| Formula | Symmetry | Case | Method | Remark | Result |
|---|---|---|---|---|---|
| CoNiPt2Si4 | Pm, no. 6 | - | MACE-MPA-0 (machine-learned potential) | - | minimum optical phonon frequency ω_min at the Γ point (imaginary modes negative) 87.68 cm^-1 |
| AlCo2Mo | Fm-3m, no. 225 | - | PET-OMat-S (machine-learned potential) | - | cell volume per atom 12.7 Å3/atom |
| ordered In0.5GaAl0.5O3 | R3, no. 146 | +1% uniaxial strain along [0001] | DFT-PBEsol | - | ⟨ε⊥⟩ -0.212 % |
| α-quartz SiO2 | P3221 | +0.75% biaxial strain in the (11-20) plane | Tersoff (force field) | - | energy difference ΔE with respect to the unstrained lattice 0.557 meV per atom; average in-plane stress (tensile positive) 0.854 GPa |
| CdO6Pr2Ti | Fm-3m, no. 225 | - | DFT-PBEsol | doubtful | DOS(EF) 2.693 states/eV per atom; spin polarisation near the Fermi level 99.19 % |
| ordered Sn0.25Ge0.75 | R3m, no. 160 | +2% biaxial strain in the (11-20) plane | PBE+D3(BJ) | - | density of states within about 0.2 eV of the Fermi energy 0.079 states/eV per atom; energy difference ΔE with respect to the unstrained lattice 7.167 meV per atom; average in-plane stress (tensile positive) 2.111 GPa |
| caesium oxide | R-3m, no. 166 | +4.5% shear strain between [0001] and [1-100] | revPBE+D3(BJ) | - | energy difference ΔE with respect to the unstrained lattice 0.517 meV per atom; shear stress σs 0.091 GPa |
| ordered Sn1.5Ge0.5SiN4 | Pm, no. 6 | +1.5% biaxial strain in the (100) plane | DFT (r2SCAN) | - | me* 0.25 m₀ |